LaIr₂GaGe in P4/nmm, tetragonal by r2SCAN → electrons per atom (filled shells, La 5d) 2.0, band centre from the Fermi level (filled shells, La 5d) -3.07 eV, electrons per atom (filled shells, La 4f) 0.2, band centre from the Fermi level (filled shells, La 4f) -2.09 eV, electrons per atom (filled shells, Ir 5d) 8.1, band centre from the Fermi level (filled shells, Ir 5d) -2.94 eV
La₂RhPtP₂ in P6̄m2, hexagonal by r2SCAN → electrons per atom (filled shells, Pt 5d) 8.9, band centre from the Fermi level (filled shells, Pt 5d) -3.70 eV, electrons per atom (filled shells, P 3p) 3.7, band centre from the Fermi level (filled shells, P 3p) -3.49 eV
Ba₂Ti₆O₁₁N₂ in Cm, monoclinic by r2SCAN → electrons per atom (filled shells, N 2p) 4.1, band centre from the valence band top (filled shells, N 2p) -1.34 eV
NbNiRhZn in F-43m by r2SCAN → electrons per atom (filled shells, Nb 4d) 4.4, band centre from the valence band top (filled shells, Nb 4d) -3.01 eV, electrons per atom (filled shells, Ni 3d) 8.8, band centre from the valence band top (filled shells, Ni 3d) -2.46 eV, electrons per atom (filled shells, Rh 4d) 8.4, band centre from the valence band top (filled shells, Rh 4d) -3.22 eV
CrHf3Se8 in R-3m by r2SCAN+rVV10 → electrons per atom (filled shells, Cr 3d) 4.8, band centre from the Fermi level (filled shells, Cr 3d) -1.84 eV, electrons per atom (filled shells, Hf 5d) 2.7, electrons per atom (filled shells, Se 4p) 4.5, band centre from the Fermi level (filled shells, Se 4p) -2.32 eV
LiPb₂PaS₅ in Cmc2₁, orthorhombic by r2SCAN+rVV10 → electrons per atom (filled shells, Pb 6s) 1.9, band centre from the valence band top (filled shells, Pb 6s) -6.79 eV, electrons per atom (filled shells, Pb 6p) 1.5, electrons per atom (filled shells, Pa 6d) 2.8, electrons per atom (filled shells, Pa 5f) 1.7, band centre from the valence band top (filled shells, Pa 5f) -1.61 eV
RbLuMnS3 in Cmcm by r2SCAN+rVV10 → electrons per atom (filled shells, Rb 4p) 6.0, band centre from the valence band top (filled shells, Rb 4p) -10.52 eV, electrons per atom (filled shells, Lu 5d) 2.0, electrons per atom (filled shells, Lu 4f) 14, band centre from the valence band top (filled shells, Lu 4f) -4.11 eV, electrons per atom (filled shells, Mn 3d) 5.4
SrLaGa₄ in Immm, orthorhombic by r2SCAN → electrons per atom (filled shells, Ga 4p) 2.4, band centre from the Fermi level (filled shells, Ga 4p) -2.18 eV
Au4ZnIn2Sn3 in P3m1 by r2SCAN → electrons per atom (filled shells, In 5p) 2.1, band centre from the Fermi level (filled shells, In 5p) -3.76 eV, electrons per atom (filled shells, Sn 5s) 1.6, band centre from the Fermi level (filled shells, Sn 5s) -7.11 eV, electrons per atom (filled shells, Sn 5p) 2.7, band centre from the Fermi level (filled shells, Sn 5p) -3.43 eV
K₃Y₂ScSe₆ in C2/m, monoclinic by r2SCAN+rVV10 → electrons per atom (filled shells, K 3p) 6.0, band centre from the valence band top (filled shells, K 3p) -13.28 eV, electrons per atom (filled shells, Y 4d) 1.8, electrons per atom (filled shells, Sc 3d) 1.6, electrons per atom (filled shells, Se 4p) 4.9, band centre from the valence band top (filled shells, Se 4p) -1.68 eV
La₃MoO₇ in Cmcm, orthorhombic by r2SCAN+U → electrons per atom (filled shells, La 5d) 1.1, band centre from the valence band top (filled shells, La 5d) -3.51 eV, electrons per atom (filled shells, La 4f) 0.2, band centre from the valence band top (filled shells, La 4f) -2.47 eV, electrons per atom (filled shells, Mo 4d) 3.4, band centre from the valence band top (filled shells, Mo 4d) -4.56 eV
Tl₃ErSb₂S₆ in C2/m, monoclinic by r2SCAN+rVV10 → electrons per atom (filled shells, Tl 6s) 1.9, band centre from the valence band top (filled shells, Tl 6s) -4.51 eV, electrons per atom (filled shells, Tl 6p) 1.0, electrons per atom (filled shells, Er 5d) 1.8, electrons per atom (filled shells, Sb 5s) 1.9, band centre from the valence band top (filled shells, Sb 5s) -7.81 eV
C₁₄H₁₀N₂OS in Pc, monoclinic by r2SCAN+rVV10 → electrons per atom (filled shells, C 2p) 2.7, band centre from the valence band top (filled shells, C 2p) -5.10 eV, electrons per atom (filled shells, H 1s) 0.7, band centre from the valence band top (filled shells, H 1s) -6.20 eV, electrons per atom (filled shells, O 2p) 4.6, band centre from the valence band top (filled shells, O 2p) -5.12 eV
Sc₂V₄Si₃C₃ in C2/c, monoclinic by r2SCAN → electrons per atom (filled shells, Sc 3d) 1.9, band centre from the Fermi level (filled shells, Sc 3d) -2.75 eV, electrons per atom (filled shells, V 3d) 3.9, band centre from the Fermi level (filled shells, V 3d) -2.70 eV, electrons per atom (filled shells, Si 3p) 3.0, electrons per atom (filled shells, C 2p) 3.3
Mn3FeAs2 in Ibam by r2SCAN → electrons per atom (filled shells, As 4p) 4.2, band centre from the Fermi level (filled shells, As 4p) -4.41 eV
LiZn₂F₅ in Cmcm, orthorhombic by r2SCAN → electrons per atom (filled shells, Zn 3d) 10, band centre from the valence band top (filled shells, Zn 3d) -2.96 eV, electrons per atom (filled shells, F 2p) 5.8, band centre from the valence band top (filled shells, F 2p) -2.68 eV
ZrCo6Si4 in P-6m2 by r2SCAN → electrons per atom (filled shells, Zr 4d) 3.1, band centre from the Fermi level (filled shells, Zr 4d) -2.89 eV, electrons per atom (filled shells, Co 3d) 8.0, band centre from the Fermi level (filled shells, Co 3d) -2.09 eV, electrons per atom (filled shells, Si 3p) 3.0, band centre from the Fermi level (filled shells, Si 3p) -4.45 eV
CsZnCrCl₆ in P312, trigonal by r2SCAN+U+rVV10 → electrons per atom (filled shells, Cl 3p) 5.6, band centre from the valence band top (filled shells, Cl 3p) -1.65 eV
La5Ag5Zn2 in C2/m by r2SCAN → electrons per atom (filled shells, La 5d) 2.4, band centre from the Fermi level (filled shells, La 5d) -1.71 eV, electrons per atom (filled shells, La 4f) 0.1, band centre from the Fermi level (filled shells, La 4f) -1.54 eV, electrons per atom (filled shells, Ag 4d) 9.7, band centre from the Fermi level (filled shells, Ag 4d) -5.17 eV
YbAl₂Si₂ in P3̄m1, trigonal by r2SCAN → electrons per atom (filled shells, Yb 5d) 1.9, band centre from the Fermi level (filled shells, Yb 5d) -3.86 eV, electrons per atom (filled shells, Yb 4f) 13.7, band centre from the Fermi level (filled shells, Yb 4f) -0.27 eV, electrons per atom (filled shells, Al 3p) 1.9, band centre from the Fermi level (filled shells, Al 3p) -4.61 eV
Hf₆ON₂ in P3̄1m, trigonal by r2SCAN → electrons per atom (filled shells, Hf 5d) 2.8, band centre from the Fermi level (filled shells, Hf 5d) -2.14 eV, electrons per atom (filled shells, O 2p) 4.8, band centre from the Fermi level (filled shells, O 2p) -7.07 eV, electrons per atom (filled shells, N 2p) 4.1, band centre from the Fermi level (filled shells, N 2p) -5.18 eV
lead thiosilicate in P2₁/c, monoclinic by r2SCAN → electrons per atom (filled shells, Pb 6s) 1.9, band centre from the valence band top (filled shells, Pb 6s) -6.68 eV, electrons per atom (filled shells, Pb 6p) 1.4, electrons per atom (filled shells, Si 3p) 2.2, electrons per atom (filled shells, S 3p) 4.7, band centre from the valence band top (filled shells, S 3p) -2.02 eV
CaIrInSn in C2/m, monoclinic by r2SCAN → electrons per atom (filled shells, Ir 5d) 8.3, band centre from the Fermi level (filled shells, Ir 5d) -2.41 eV, electrons per atom (filled shells, In 5s) 1.2, band centre from the Fermi level (filled shells, In 5s) -5.77 eV, electrons per atom (filled shells, In 5p) 2.4, band centre from the Fermi level (filled shells, In 5p) -2.84 eV
Mn₂FeGa in Fm3̄m, cubic by r2SCAN → electrons per atom (filled shells, Mn 3d) 5.7, band centre from the Fermi level (filled shells, Mn 3d) -2.61 eV, electrons per atom (filled shells, Fe 3d) 6.8, band centre from the Fermi level (filled shells, Fe 3d) -2.43 eV, electrons per atom (filled shells, Ga 4s) 1.3, band centre from the Fermi level (filled shells, Ga 4s) -7.42 eV